DFT results

formula & system & method & remark & BM shift (undoped host, RBA, same hole density p) [eV] & Drude effective mass for an equal density of holes in the rigid bands of the undoped host [m_0] & unscreened plasma frequency ħω_p (rigid-band model of the undoped host, same hole density) [eV] \\
\hline
Be-doped GaN (P63mc, 2.08% of Ga sites substituted, 9.2×10²⁰ cm⁻³) & periodic dopants in charge state q = 0, undoped lattice parameters from r2SCAN, w/o SOC & r²SCAN & the same calculation in HSE06 missed its lab check & 0.229 & 1.46 & 0.931 \\